Simulation summary

ZrTa$_{3}$Al$_{2}$C$_{2}$ in P3m1, No. 156, neutral aluminum interstitial (Al$_\text{i}$), 32-atom cell by rev-vdW-DF2 → density of states within about 0.4 eV of the Fermi level 0.304 states/eV per atom
Mg2RhAu4 in I4/mmm, neutral Rh-on-Au antisite, 28-atom cell by PBEsol → density of states within about 0.4 eV of the Fermi level 0.497 states/eV per atom
Zr$_{2}$Rh$_{3}$Si in R$\bar{3}$m, No. 166, neutral rhodium on the silicon site (Rh$_\text{Si}$), 24-atom cell by WC → density of states within about 0.4 eV of the Fermi level 0.700 states/eV per atom
TaWS$_{4}$ in P$\bar{6}$m2, No. 187 by rev-vdW-DF2 → density of states within about 0.4 eV of the Fermi level 0.349 states/eV per atom
Cu$_{6}$Zn in R$\bar{3}$, No. 148, (10$\bar{1}$1) facet, 8.5 Å film by LDA → work function 4.65 eV
Ta$_{3}$WMn$_{2}$ in P4/mmm, No. 123 by HSE06 → calculated band gap 0.00 eV
KZrTe$_{2}$ in R3m, No. 160 by PBEsol → volume 30.1 Å³ per atom
Zn2SeTe in P3m1, Ga substituting for Zn (next to 1 Se and 3 Te), 1 in 18 by HSE06 (remark: doubtful: it includes the strain energy of another functional's geometry) → substitution energy 1.62 eV
Cu$_{2}$Ti$_{3}$O$_{8}$ in C2/m, No. 12, neutral titanium-site vacancy (V$_\text{Ti}$) (site 1 of 2), 26-atom cell by GAM (remark: not the ground state) → calculated widest gap near the Fermi level 1.380 eV, calculated gap between filled and empty levels 0.000 eV
Ag$_{5}$In$_{4}$ in P$\bar{1}$, No. 2, neutral silver-site vacancy (V$_\text{Ag}$) (next to 6 Ag and 6 In), 36-atom cell by r2SCAN → mean outward shift of the defect site's first shell of neighbours -0.032 Å, largest shift of a host atom 0.293 Å
Zn$_{3}$Se$_{2}$Te in Imm2, No. 44, iodine-for-selenium substitution (I$_\text{Se}$), 1 in 10 by r2SCAN → substitution energy 2.17 eV
GdCoC$_{2}$ in Cc, No. 9 by PBEsol → lattice constant a 5.177 Å, lattice constant b 5.181 Å, lattice constant c 7.246 Å, density 8.355 g/cm³, mean distance to the nearest neighbour 1.816 Å, β of the conventional cell 100.7 °
BaCuAs in I41md, (110) surface, 6.2 Å film by rev-vdW-DF2 → calculated smallest direct gap 0.691 eV
SnH$_{2}$F$_{2}$ in P2$_{1}$, No. 4, indium-for-tin substitution (In$_\text{Sn}$), 1 in 6 by GW (G₀W₀@r2SCAN) (remark: doubtful) → calculated widest gap near the Fermi level 2.921 eV
PtTe$_{2}$, tin-for-platinum substitution (Sn$_\text{Pt}$) in a sheet, 1 in 12 by HSE06 → lattice constant a 3.974 Å, height between the outermost atoms 3.008 Å, mean distance from the doped site to its 6 nearest neighbours 2.903 Å, change in area per atom 0.327 %
BaSr$_{2}$Mg in C2/m, No. 12 by r2SCAN+SOC → density of states within about 0.4 eV of the Fermi level 1.105 states/eV per atom